Calculated properties

Formula & Symmetry & Case & Method & Remark & Result \\
\hline
HCOO on F/Mo(321) at an F precoverage of 10.8 atoms/nm² & - & lateral cell area: 1.11 nm² & RPBE//rev-vdW-DF2 & the same calculation in rev-vdW-DF2 missed its lab check on clean surfaces & ΔE_form with H₂O, CH₄ and H₂ gases as the energy reference 2.22 eV; shift in adsorption energy vs. the clean surface (positive if weaker) 1.95 eV \\
In at the Σ7 (0001) twist grain boundary in hcp Ru & - & one solute atom per 1.33 nm² & PBEsol & the same calculation in r2SCAN missed its lab check & segregation energy at the most stable site, relative to a substitutional site in bulk Ru (negative = favorable segregation) -0.84 eV \\
a single Co adatom at a close-packed step of Ni(100) & - & - & r2SCAN+rVV10 & this method missed its lab check on barriers & terrace hopping barrier, upper terrace 0.746 eV; diffusion barrier for hopping along the lower step edge 0.493 eV; hopping barrier for interlayer transport down the step, measured from the upper-edge site 1.209 eV; ES barrier for descent by hopping, E_saddle(step) − E_saddle(terrace) 0.608 eV; descent saddle-point energy for the exchange mechanism, relative to the upper-edge adsorption site 0.884 eV; ES barrier for descent by exchange, E_saddle(step) − E_saddle(terrace) 0.283 eV \\
a-InGaZnO₄ obtained at a quenching rate of 3 K ps⁻¹ & - & Ga atom (bonded to 4 O; 3.60 Å from the defect) at an O vacancy with one H 2.4 Å away (charge -1; as H on metal; the missing O was bonded to 2 Ga and 1 Zn; the metals nearest to the vacant site are Zn at 1.4 Å, Ga at 1.4 Å, Ga at 2.0 Å, Zn at 3.4 Å and Zn at 3.7 Å) & HSE06 on r2SCAN geometries & such values missed their lab check; a learned potential made the glass; it may ionize in a larger cell; metals trap two of the electrons, and in HSE06 such forms are almost never as stable as charge +1 & ⁷¹Ga QCC (C_Q) 31.2 MHz \\
aqueous cleavage of the Ge-Si bond of Ge(OH)-Si at a corner of a ten-atom cage cut from silicon and capped with H, as on a (111) face, with Si elsewhere (a cluster model of SiGe) by OH⁻ & - & extra explicit waters: 3, etchant: 1 M, mechanism: associative & LC-ωPBE-D3(BJ)/SMD//B3LYP-D4 & this method missed its lab check; no saddle was found, so a constrained structure stands in for it & G_rel(TS2) at 25 °C (Ge–Si bond rupture, isolated reactants = 0) 95.9 kJ mol⁻¹ \\
surface step CHCHCHCC* + O* → CCHCHCC* + OH* on the (100) face of iridium & - & - & rev-vdW-DF2 & this method missed its lab check; a lower minimum lies just before the saddle & Ea relative to separately adsorbed reactants 0.51 eV \\
bare (110) face of RuAl & - & surface Ru atom (bonded to H, 6 Al and 4 Ru, and to C of the adsorbate; 0.1 Å above the adsorbate-free surface's top heavy atom) beside intact adsorbed CoCp2, at a coverage of 1.00/nm² & r2SCAN on r2SCAN+rVV10 geometries & partly dissociated, with a bond stretched by over 18%; may be in another magnetic state; at best metastable, as a reacted form is lower & initial-state Bader charge of Ru (no core hole) -1.56 e; final-state Bader charge of Ru, including the core-hole charge -1.45 e \\
glassy Y₂O₃ & - & one He atom, at one cell's bottleneck, in a ring of 3 Y and 3 O atoms, centred 1.93 Å from the nearest atom of the undisturbed glass, closest contact He to O 2.12 Å, at the transition state & r2SCAN+rVV10 & a learned potential made the glass & net charge on the He atom by Bader partitioning -0.05 e; largest atomic displacement u_max (glass atoms only) 0.21 Å; distortion energy of the glass matrix 0.20 eV \\
clean NiSi(010) slab (Miller indices referred to the Pnma cell with b shortest) & - & C atom (bonded to 3 H and N; one of 8 alike) of intact adsorbed Hf(NMe2)4, at a coverage of 0.44/nm² & RPBE ΔSCF on r2SCAN+rVV10 geometries & its lab check passed, but had no case like this; the thin slab distorts; the surface is metastable, as it has a lower form; partly dissociated, with a bond stretched by over 18%; a charge-transfer final state, so the main line may lie higher & C 1s binding energy (referenced to the Fermi level, calibrated to one measured line) 286.04 eV \\
Si(100)-(2×1):H,OH (one of each per dimer, OH at the same end of every dimer in a row) & - & band of the Mo-O stretch of O bonded to Mo (one mode per cell) at the reacting site after the step O-H* + O-MoO2Cl* → (O)2MoO2* + HCl (earlier: MoO2Cl2 binds at O-H and loses Cl as HCl), A_cell = 1.2 nm² & PBEsol & the product may have lower forms & harmonic wavenumber 1000 cm⁻¹ \\
clean monoclinic ZrO₂(001) substrate after O₃ adsorption & - & adsorbed without dissociation, 0.93/nm² & r2SCAN+rVV10 & the surface is metastable, as it has a lower form; at best metastable, as a reacted form is lower in r2SCAN+rVV10; a bond of the surface opens & Ead (negative values indicate attraction to the surface) -1.78 eV \\
HfZrO4 & Pc & F on O's site next to Ti on Hf's site, polar orthorhombic phase, Hf and Zr in alternate (001) planes, charge -1, spin 1, on the O site with 2 Hf and 1 Zr at a mean 2.11 Å, about C1 symmetry, nucleus: O with 2 Zr at 2.09 to 2.21 Å, 1 Hf at 2.13 Å and 1 Ti at 2.22 Å, 2.22 Å from the atom with the most spin & r2SCAN on HSE06 geometries & in a test radical the isotropic part was over 25% off the all-electron value & ¹⁷O hyperfine coupling (Axx + Ayy + Azz)/3 -0.68 MHz; ¹⁷O anisotropic hfi parameter (A∥ − a)/2 -1.08 MHz \\